## Ni3In2Bi2 (C2/m), (110) surface, 4.0 Å film
GGA-PBE results
mean nearest-neighbour (NN) spacing: 2.548 Å
film thickness (nucleus to nucleus): 3.199 Å
min. internuclear distance: 2.540 Å

## B1 SrS(001) slab, 17.7 Å thick layer
DFT-LDA results
mean nearest-neighbour (NN) spacing: 2.935 Å
film thickness (nucleus to nucleus): 14.78 Å
min. internuclear distance: 2.904 Å

## monoclinic NbReSi$_{4}$(100) slab (C2/m, #12), 7.9 Å thick layer
GGA-PBE results
mean nearest-neighbour (NN) spacing: 2.549 Å
film thickness (nucleus to nucleus): 6.701 Å
min. internuclear distance: 2.490 Å

## hexagonal MoSTe (P6$_{3}$mc, #186), two-dimensional structure, layer count 4
PBE+D3(BJ) results
mean nearest-neighbour (NN) spacing: 2.516 Å
thickness between the outermost atoms: 22.65 Å
average interlayer spacing: 6.420 Å